{"formula": "I2 Mg2 Te1", "sg": "R-3m", "xc": "r2SCAN+rVV10", "V/N [Å^3/atom]": 31}
{"formula": "Mg1 N2 Ti1", "sg": "P-6m2", "xc": "r2SCAN+rVV10", "V/N [Å^3/atom]": 11}
{"formula": "Ge1 Se2 Sn1", "sg": "Pmc2₁", "xc": "r2SCAN+rVV10", "V/N [Å^3/atom]": 25}
{"formula": "Ga1 Na1 S2", "sg": "I-42d", "xc": "r2SCAN meta-GGA", "V/N [Å^3/atom]": 23}
{"formula": "La4AlCl3", "sg": "Pm-3m", "xc": "r2SCAN+rVV10", "V/N [Å^3/atom]": 27}
{"formula": "Ba1 Ca1 Ge1", "sg": "P6₃/mmc", "xc": "DFT (PBE)", "V/N [Å^3/atom]": 34}
{"formula": "Lu3 Pb2 Sc1 Te2", "sg": "P4/mmm", "xc": "r2SCAN meta-GGA", "V/N [Å^3/atom]": 28}
{"formula": "Ba1 Li2 Zn2", "sg": "R-3m", "xc": "r2SCAN meta-GGA", "V/N [Å^3/atom]": 25}